Q: What does CHGNet 0.3.0 (machine-learned potential) give for V in Im-3m?
A: The bulk modulus B is 161 GPa.
When it is measured, the bulk modulus is 162 GPa.

Task: estimate the PET-OMat-S (machine-learned potential) result for ScLiS2 in No. 166.
Answer: bulk modulus B 54 GPa

Task: estimate the r²SCAN+SOC result for SnSi4 in No. 12.
Answer: bulk modulus B 82 GPa

Q: What does SevenNet-0+D3(BJ) (machine-learned potential) give for AsSbSTe2 in R3m?
A: The bulk modulus B is 39 GPa.